Calculated properties

When C replacing Ta in LiNbO3-type lithium tantalate is calculated with hybrid DFT (HSE06) (remark: not checked against measurements), the highest stable charge is 3 e and the lowest stable charge is -1 e.